First-principles data

[DFT (r2SCAN)] AlN (P63mc), cleavage fracture on a (10-10) plane decorated with Mg_Al substitutional defects, B4 structure, planar density of magnesium atoms 1.62/nm², equivalent to 1 in 4 primitive cells of the plane, zero net cell charge, atomic layers 1.79 Å apart at the cleavage plane, each half ending in Al and N (remark: not checked against measurements): change in unrelaxed cleavage energy per Mg atom with respect to the pristine crystal = -1.85 eV, theoretical cohesive strength for rigid-block separation = 41.4 GPa, change in peak cohesive stress (σ_max − σ_max,pure)/σ_max,pure = -7.1 %